Calculated properties

r2SCAN+rVV10 predicts that polar orthorhombic (Pca21) HfO2 with Sr on 3.12% of the cation sites and compensating vacancies on 1.56% of the O sites ((001) film at -1% biaxial strain, one quasi-random Hf31SrO63 cell) has a CN_eff(Sr) of 6.2, a mean Sr bond length of 2.425 angstrom, a CN_eff(Hf) of 6.7, a mean Hf bond length of 2.121 angstrom, a CN_eff(O) of 3.4 and a mean O bond length of 2.121 angstrom.